DFT results

Ba2MoO4 in I4/mmm, (0 0 1) surface by r2SCAN => adsorption energy of whole H2 in r2SCAN -0.10 eV
Co14Al in P42/mnm, double counting: fixed, kelvin: 600 by r²SCAN+DMFT at 600 K with a fixed double counting => magnetic ions' share of the states at the poorer edge of the gap by DMFT, taken as 0 if there is no gap or a wide band sets it 0.00 %
Pb18MnTiO22 in I4 by HSE06+D3 => volume 18 Å³/atom
Ti(CO3)2 in P2_1/c, (1 0 -2) surface by r²SCAN+rVV10 => surface energy 0.8 J/m2
SrLa7Cu4Sn4O24 in Pm, (10-1) surface by r2SCAN => adsorption energy of whole H2 in r2SCAN -0.12 eV
LaHfF7 in P2_1 by r2SCAN => magnetic moment 0.0 μB/atom
Cu3Si in P6_3/mmc by r2SCAN => formation energy -0.1 eV/atom [measured: Cu3Si (phase not stated): formation enthalpy = -13.6 kJ/mol, or -0.0352 eV/atom]
ErRhGe in Pnma by r2SCAN => shear modulus 62 GPa, Young's modulus 162 GPa
SrNd2Se4 in I-42d, As on Se's site by r²SCAN+rVV10, against HSE06's band edges (remark: 4f levels left out) => defect's deepest level, from the nearer band edge 0.98 eV, defect's donor level, below the conduction-band bottom 1.54 eV, dopant acceptor level above the valence-band top 0.98 eV
Zr6Nb2O17 in C2 by r2SCAN => volume 11 Å³/atom
HfP in P-6m2 by r²SCAN+rVV10 => density 9.55 g/cm³, energy above competing phases 198 meV/atom, cohesive energy 6.37 eV/atom, states at Fermi level 0.28 per eV per atom [measured: HfP (hexagonal, P63/mmc): density = 9.78 g/cm³ (theoretical density)]
Nb7Fe6 mu phase by r²SCAN+rVV10 => formation energy 0.0 eV/atom
monoclinic Gd2MoO6, (2 2 1) surface by r²SCAN+U+rVV10 => surface energy 1.1 J/m2
Re3Se4Br in P21/c, gap: G0W0, wavelength: 589, thickness: 500 by r²SCAN+rVV10 => calculated Kane energy of the transition across the least direct gap 0.00 eV
Y8C5 in C2/m, (2 0 -1) surface by r2SCAN (remark: on (20−1), with the saddle 0.60 eV below the gas) => barrier to splitting gaseous NH3 in r2SCAN 0.00 eV
Ca2PtRhO6 in C2/m by r2SCAN => bulk modulus 173 GPa
PbI2 in P-3m1 by HSE06+D3 => formation energy -0.7 eV/atom [measured: formation enthalpy = -175.5 kJ/mol (trigonal, 298 K)]
YIr3Ga2 in P6/mmm by RPBE => adsorption energy of H by RPBE -0.78 eV, adsorption energy of OH by RPBE -0.78 eV, adsorption energy of H less that of OH by RPBE 0.00 eV
Mg3SeS2 in Cc, (0 1 0) surface by r2SCAN => surface energy 0.6 J/m2
Ba2(CN2)I2 in C2/m, (0 0 1) surface by r2SCAN => ionization potential 6.3 eV
FeCr(PO4)2 in P2_1/m by r²SCAN+U => magnetic moment 0.0 μB/atom
Ti5Nb2O14 in P42/mnm by r2SCAN => shear modulus 107 GPa, Young's modulus 276 GPa
TmBi2O4Br in P4/mmm by r2SCAN => bulk modulus 77 GPa
wurtzite SiC, vanadium replacing silicon by the study of a defect (r²SCAN, against HSE06's band edges) => defect's formation energy in mid-gap, under the growth that favours it 2.72 eV